Compound & Symmetry & Case & Functional & Remark & Result \\
\hline
the reaction HCl* + O* → OH* + Cl* on Al/Cu-terminated θ-CuAl2(101) & - & - & harmonic transition-state theory on RPBE//rev-vdW-DF2 & - & log10(k_f/s⁻¹) at 200 °C, per site at unit coverages 9.8; log10(k_f/s⁻¹) at 300 °C, per site at unit coverages 10.0; log10(k_f/s⁻¹) at 400 °C, per site at unit coverages 10.2; lg(k_rev/s⁻¹) at 300 °C, site-normalised, unit coverages 2.1 \\
In-Ga-Zn oxide (amorphous, 2:1:1 metal atomic ratio) & - & O atom (bonded to 1 In, 2 Ga and 1 Zn at 1.89 to 2.36 Å), defect-free, quenched sample 8 & r2SCAN with semicore states & such values missed their lab check; a learned potential made the glass & C_Q(¹⁷O) -3.49 MHz \\
polar orthorhombic (Pca21) HfO2 with Gd on 12.5% of the cation sites, Si on 6.25% of the cation sites and compensating vacancies on 3.12% of the O sites & - & stress-free, one quasi-random Hf26Gd4Si2O62 cell, uniform polarization reversal through the tetragonal structure & r2SCAN & not checked against measurements; the polar phase is strongly distorted; includes an atom's hop to another site; the tetragonal structure is distorted & ΔE_sw (switching barrier) 79.6 meV per formula unit; energy of the switched state relative to the initial state, with the dopant sites unchanged 17.7 meV per formula unit; P_s = ΔP/2 along the c axis 33.5 μC cm⁻² \\
amorphous In-Ga-Zn oxide (In:Ga:Zn = 3:1:1) & - & In atom (bonded to 4 O; to 5 O without the defect; 2.50 Å from the defect) at an O vacancy holding one H (charge +1; as H on metal; the missing O was bonded to 2 In and 2 Zn; nearest metals Zn at 1.9 Å, Zn at 1.9 Å, In at 2.1 Å, In at 2.5 Å and Zn at 3.7 Å) & r2SCAN & such values missed their lab check, which had only other elements; a learned potential made the glass & quadrupole coupling constant C_Q of ¹¹⁵In 282 MHz; quadrupolar asymmetry 0.20 \\
2H-tungsten diselenide & - & Mo–P defect pair (Mo(W)–P(Se)), 2H polytype, at the measured lattice, charge -1, Cs symmetry, local vibrational mode: the highest of 4 & RPBE & - & harmonic vibrational wavenumber 375 cm^-1 \\
pristine Pd(111) & - & ordered monolayer of the phosphonic acid C12H27O3P (R-PO(OH)2 → RPO3H* + ½ H2, R = dodecyl) & rev-vdW-DF2 & this kind of calculation missed its lab check; r2SCAN+rVV10's magnetism here may be an artefact; at one density or more, without spin, though the layer may be magnetic & grafting density σ with minimum energy per molecule (σ = 3.81, 4.36 or 5.09) 3.81 molecules/nm² \\
the reaction SiHCl3* → SiHCl2* + Cl* on Co/Si-terminated CoSi(100) precovered with 1.3 iPr-amd per nm² & - & 1.56 nm² cell, iPr-amd: N,N'-diisopropylacetamidinate & RPBE//rev-vdW-DF2 & not checked against measurements & energy change of the surface reaction, each species adsorbed on its own -1.47 eV \\
4H-silicon carbide & P6₃mc & Cl–Ga defect pair (Cl(C)–Ga(Si)), 4H polytype, charge +1, spin 1/2, on the hexagonal site of C and the hexagonal site of Si, about Cs symmetry, nucleus: Cl with 3 Si at 2.22 to 2.47 Å and 1 Ga at 2.36 Å, part of the defect, 2.47 Å from the atom with the most spin & PBEsol on HSE06 geometries & the sign means little, as η is near 1 & C_Q(³⁵Cl) 12.1 MHz \\
a Ga dangling bond (backed by three N) with Ge in place of the Ga near the interface of HfO2 on GaN(0001) & - & 0.7 Å into the GaN from interface 1, the Ga face, (0001), of GaN against HfO2 & TASK & one site in one model; shallow levels aren't counted & equilibrium trap charge state with the Fermi level at E_v of GaN 2 e; stable charge state at the CBM of GaN 0.00 e \\
molybdenum & Im3̄m & complex formed by two interstitial nitrogen atoms, 108-site supercell, 2.83 Å apart, sharing 2 host neighbours, each N beside 6 Mo & PBEsol on rescaled r2SCAN geometries & not checked against measurements; the interaction reaches far, so further shells and periodic images may matter & E_b (positive if bound) 0.321 eV \\
reaction in which aqueous H₂O₂ retains its O–O bond while splitting the Zr–N bond of a ZrF₃-NH₂ cluster mimicking an oxidized zirconium nitride surface & - & 3 further explicit waters, etchant at 1 mol/L, a path on which the metal first binds the new group & ωB97M-V/SMD//B3LYP-D4 & this method missed its lab check; the metal has fewer neighbors than in many solids, so may react far more easily than its film; the metal may hold too few waters; ωB97M-V's barriers on metals are below measured ones & ΔE‡_elec(gas) contribution to ΔG‡ (25 °C) 70.8 kJ/mol; continuum solvation contribution to the Gibbs energy of activation at 25 °C -27.9 kJ/mol; ΔZPE‡ at 25 °C 1.4 kJ/mol; ΔH‡_thermal (25 °C, excl. ZPE) -1.7 kJ/mol; entropic contribution (−TΔS‡) to the Gibbs free energy of activation at 25 °C 4.9 kJ/mol \\
cubic yttria & - & N–Si defect pair (N(O)–Si(Y)), charge +4, C1 symmetry, local vibrational mode: the highest of 6 & RPBE at r2SCAN's lattice & its lab check passed, but had no case like this & harmonic vibrational wavenumber 932 cm^-1 \\
HZO & Pc & La–W defect pair (La(Zr)–W(Hf)), polar orthorhombic phase, Hf and Zr in alternate (001) planes, charge -3, spin 1, about C1 symmetry, nucleus: Zr with 7 O at 2.06 to 2.22 Å, 3.46 Å from the atom with the most spin & DD-PBE0 on HSE06 geometries & hardly checked against measurements for such a metal; the isotropic part is numerically unsure by about 3 MHz; the isotropic part lacks core polarization & isotropic ⁹¹Zr HFCC -7.95 MHz \\
gaseous CoH2Cl & - & name: chlorodihydridocobalt & binary-encounter-Bethe (BEB) theory on G0W0 levels//ωB97X-D3(BJ) & not checked against measurements; a ground state's spin is unsure; a species has a lower, rearranged form & electron-impact TICS at 12 eV 0.268 Å²; electron-impact TICS at 15 eV 1.23 Å²; electron-impact TICS at 20 eV 2.79 Å²; electron-impact TICS at 30 eV 4.95 Å²; electron-impact TICS at 50 eV 6.97 Å²; electron-impact TICS at 70 eV 7.63 Å² \\
α-aluminum oxide & R3̄c & F–Ga defect pair (F(O)–Ga(Al)), charge 0, spin 1/2, about C1 symmetry, nucleus: F with 3 Al at 1.80 to 2.10 Å, part of the defect, 2.29 Å from the atom with the most spin & DD-PBE0 on HSE06 geometries & this charge is never the stable one & ¹⁹F isotropic hfc constant 1364 MHz; ¹⁹F dipolar hyperfine coupling T (A∥ = A_iso + 2T) 107 MHz; Voronoi atomic spin population ρ 0.115 electrons \\
(NH₂ + H)/GaN(101̄0) at full coverage (one NH₂ atop each surface Ga, one H atop each surface N) & - & band of the N-H stretch of weakly hydrogen-bonded NH bonded to three Ga (one mode per cell) at the reacting site after the step N-H* + SiMe3(NMe2) → N-SiMe3* + HNMe2, 1.0 nm² cell & PBEsol & another conformer than in r2SCAN+rVV10; the product may have lower forms & bond length averaged over the stretching bonds 1.036 Å \\
capacitor at V = 0 (film: wurtzite Al₀.₆₇Sc₀.₃₃N (0001), both electrodes: TiN (111) with Ti termination) & - & 8 cation planes thick, ordered alloy with zigzag chains of the rarer cation, rock-salt TiN strained to fit the film, abrupt single-domain model, with 1/3 H added for each outermost cation at its top interface, at the top electrode & TASK on r2SCAN+rVV10 geometries & the same calculation in r2SCAN+rVV10 missed its lab check; the electrode is strained by up to 5.6%; includes any change in the interface's bonding & Δφ_Bn on switching P from pointing toward the electrode to pointing away from it -0.75 eV \\
Si₂=N• dangling bond with added F near the polar-face Si₃N₄/GaN interface & - & 1.8 Å into the amorphous Si3N4 from interface 2, the N face, (000-1), of GaN against Si3N4 & r2SCAN & one site in one model; a metastable level in HSE06; the glass itself may hold the carrier; a lower structure may be missing; a nearby site is lower; a lower state of another sort isn't counted; the carrier is trapped on other atoms nearby; the same calculation in HSE06 missed its lab check & ε(+1/0) − E_VBM, GaN 0.55 eV \\
O vacancy with 2 added H near the interface of Al₂O₃ on As-terminated GaAs(001) & - & 1.8 Å into the amorphous Al2O3 from interface 1, the upper As-terminated (001) face of GaAs against Al2O3 & r2SCAN & one site in one model; shallow levels aren't counted & charge state stable throughout the band gap of GaAs 0.00 e \\
a-InGaO (In:Ga = 3:1) & - & In atom (with a share of the trapped electrons; neighbours O at 2.03, 2.17 and 2.18 Å; nearest metal In at 3.10 Å; 1.5 Å from the defect) at an O vacancy (charge 0; the missing O was bonded to 4 In; nearest metals In at 1.5 Å, In at 2.2 Å, In at 2.2 Å, In at 2.5 Å and In at 3.7 Å) & HSE06 on r2SCAN geometries & such values missed their lab check, which had only other elements; a learned potential made the glass & quadrupole coupling constant C_Q of ¹¹⁵In -234 MHz; quadrupolar asymmetry 0.39 \\
β-Si3N4 & P63/m & B on Si's site next to Si on N's site, on the N site with 3 Si neighbours at a mean 1.73 Å, net spin 0 μB at charge 0 and 1 μB at charge -1 & HISS & the same atoms are lower as another defect; one charge is never the lowest (negative U); such values missed their lab check & Franck–Condon relaxation energy in charge state 0 after a vertical transition from charge state -1 1.14 eV; electron–phonon coupling strength (Huang–Rhys factor) in charge state 0, from the geometry of charge state -1 21; effective phonon energy at charge 0, 0/-1 configuration coordinate 49 meV; Franck–Condon relaxation energy in charge state -1 after a vertical transition from charge state 0 1.64 eV; electron–phonon coupling strength (Huang–Rhys factor) in charge state -1, from the geometry of charge state 0 41; effective phonon energy at charge -1, 0/-1 configuration coordinate 37 meV \\
orthorhombic (Pca2_1) Hf₀.₅Zr₀.₅O₂(001) ferroelectric capacitor with O-terminated IrO₂(100) electrodes at zero bias & - & 8 cation planes thick, ordered alloy, rutile IrO2 strained to fit the film, abrupt single-domain model, polarization counted from cubic fluorite, with 1 O added for each outermost cation at its top interface & r2SCAN+rVV10 & not checked against measurements; carriers spilled into the film in r2SCAN+rVV10, so barriers and fields reflect a pinned band edge, not the interface; such voltages were far off in lab checks, mostly with the wrong sign & internal bias voltage at zero displacement field (top minus bottom electron barrier height) 1.86 V \\
In-Ga-Zn oxide (amorphous, 2:1:2 metal atomic ratio) & - & O atom (neighbours Ga at 1.89 Å (which has 4 O), Ga at 1.90 Å (5 O), In at 2.33 Å (6 O), In at 2.48 Å (6 O)), defect-free, quenched sample 7, 1 eV broadening, energy scale calibrated to ZnO's measured peak & r2SCAN with a full core hole & not checked against measurements; a learned potential made the glass & O K-edge absorption cross section at the 1st of 2 peaks 1.41 Mb; X-ray absorption cross-section σ at the 2nd of 2 O K-edge peaks 0.88 Mb \\
GaAs(110) clean surface & - & reaction TiCl4 → TiCl3* + Cl* (dissociative adsorption), 1.35 nm² cell & r2SCAN+rVV10 & this method missed its lab check on barriers & activation barrier relative to the adsorbed state 0.18 eV; transition state energy with respect to the isolated reactants -0.76 eV; activation energy of the reverse reaction 0.29 eV; overall energy barrier (largest rise from any state to a later one) 0.18 eV \\
a 4-atom Sb cluster on bare ZrN(100) & - & lowest form found, unreacted with the surface & RPBE & the same calculation in r2SCAN+rVV10 missed its lab check & E_b/n relative to isolated adatoms (positive = attractive) 0.15 eV; E_b/n relative to isolated gas-phase atoms (positive = bound) 2.73 eV; fragmentation energy into adsorbed clusters of 2 and 2 atoms 0.97 eV \\
monoclinic zirconium dioxide & P2₁/c & Ga–Nb defect pair (Ga(Zr)–Nb(Zr)), charge -1, spin 1/2, about C1 symmetry, nucleus: O with 3 Zr at 2.15 to 2.27 Å and 1 Nb at 2.19 Å, 2.19 Å from the atom with the most spin & PBEsol on HSE06 geometries & - & a_iso(¹⁷O) 2.32 MHz; anisotropic part b of the ¹⁷O hyperfine interaction (A∥ = a_iso + 2b) -3.81 MHz; ¹⁷O quadrupolar coupling constant C_Q -1.08 MHz; Voronoi atomic spin population ρ 0.038 electrons \\
a single Sn adatom on monolayer MoSe2 & - & - & rev-vdW-DF2 & the same calculation in r2SCAN+rVV10 missed its lab check on metal adatoms & adatom binding energy relative to the free atom (negative = bound) -1.116 eV \\
In-Ga-Zn oxide (amorphous, 2:1:3 metal atomic ratio) & - & Zn atom (neighbours O at 1.88, 1.99, 2.00 and 2.03 Å; nearest metal Zn at 2.76 Å), defect-free, quenched sample 5 & r2SCAN & not checked against measurements; a learned potential made the glass & Zn 1s binding energy shift in the initial-state approximation, relative to the Zn mean in the pristine film -0.10 eV \\
bare hexagonal La2O3(0001) & - & C atom (in C4F3; bonded to F and C, and to O of the surface; C-F 1.33 Å, C-C 1.46 Å, C-surface O 1.21 Å) of reacted hexafluorobutadiene (split into 3 × F (on La) and C4F3 (on La and O)), coverage 0.83 per nm² & r2SCAN ΔSCF on r2SCAN+rVV10 geometries & its lab check passed, but had no case like this; other products may be lower; a little less sure, as it converged slowly & C 1s BE (vs. E_vac of the adsorbate-free surface, one-point calibration to experiment) 294.21 eV \\
thermal ALD of Cu on Cu(111) from [CuI]3, then HI, then H2 & - & doses: 10 Pa for 2 s then 100 Pa for 10 s then 100 Pa for 10 s, with 5 s purges & a mean-field microkinetic model on r2SCAN+rVV10//rev-vdW-DF2 (worse than guessing on published processes) & this model missed its lab check; growth may be false or begin too cold, as the functionals may put it too far downhill & onset temperature of the ALD window in a scan from 50 to 400 °C 325 °C; highest temperature of the ALD window, scanned from 50 to 400 °C 400 °C \\
MoBr₄* + H* → MoBr₃* + HBr* on Si-terminated Mo₃Si(110) with a H precoverage of 14.8 per nm² & - & 1.35 nm² cell & r2SCAN+rVV10//rev-vdW-DF2 & the same calculation in rev-vdW-DF2 missed its lab check on clean surfaces' barriers; the barrier may be too high, as the path starts above the reactants' lowest state; the layer rearranges into a higher form than its reference, and a lower one may exist; the clean surface's value is doubtful & change in transition-state energy from the clean surface, with both energies relative to the gas 0.93 eV \\
Si2H6 adsorbed on Rh(211) precovered with 1.7 acac per nm² & - & 1.78 nm² cell, acac: acetylacetonate & RPBE//rev-vdW-DF2 & the same calculation in rev-vdW-DF2 missed its lab check on clean surfaces; it may split as it lands & E_ads (negative if bound) 0.23 eV \\